{"formula": "YPt2In", "sg": "Fm-3m", "xc": "r2SCAN", "ΔHf [eV per atom]": -1.00}
{"formula": "B1 Co1 Mn1", "sg": "Ima2, #46", "xc": "SevenNet-0 (machine-learned potential)", "ΔHf [eV per atom]": -0.34}
{"formula": "Al2 As2 Ga2 P1 Sb1", "sg": "P2, #3", "xc": "PBEsol", "ΔHf [eV per atom]": -0.30}
{"formula": "In3 O6 Sc1", "sg": "Pmn21, #31", "xc": "vdW-DF2", "ΔHf [eV per atom]": -2.08}
{"formula": "BaIn2", "sg": "P63/mmc", "xc": "r2SCAN+SOC", "ΔHf [eV per atom]": -0.64}
{"formula": "Co1 Ir2 Ni1", "sg": "I-4m2, #119", "xc": "PET-OMat-S (machine-learned potential)", "ΔHf [eV per atom]": -0.01}
{"formula": "Co6 Cr3 Ga2 In1", "sg": "Immm, #71", "xc": "SevenNet-0 (machine-learned potential)", "ΔHf [eV per atom]": -0.06}
{"formula": "Ca1 Ge2 Mg1 Rh2", "sg": "P4mm, #99", "xc": "PBEsol", "ΔHf [eV per atom]": -0.67}
{"formula": "Co1 Sn3 Y2", "sg": "Cm, #8", "xc": "r2SCAN+rVV10", "ΔHf [eV per atom]": -0.54}
{"formula": "Ga2 Ni2 Si1", "sg": "P-3m1, #164", "xc": "PBEsol", "ΔHf [eV per atom]": -0.46}
{"formula": "Au1 Co4 Ti1", "sg": "F-43m, #216", "xc": "r2SCAN+rVV10", "remark": "doubtful", "ΔHf [eV per atom]": -0.16}
{"formula": "KInMo2O8", "sg": "P-3m1", "xc": "HSE06", "ΔHf [eV per atom]": -1.97}
{"formula": "Ge1 Pb1 Si6", "sg": "Cm, #8", "xc": "LDA", "ΔHf [eV per atom]": 0.14}
{"formula": "In3 Ir2", "sg": "P-3m1, #164", "xc": "LDA", "ΔHf [eV per atom]": -0.15}
{"formula": "Sn1 V2", "sg": "I4/mmm, #139", "xc": "r2SCAN", "ΔHf [eV per atom]": -0.09}
{"formula": "Ba6 Co2 Ge3 Ni1", "sg": "Cm, #8", "xc": "r2SCAN", "remark": "doubtful", "ΔHf [eV per atom]": -0.30}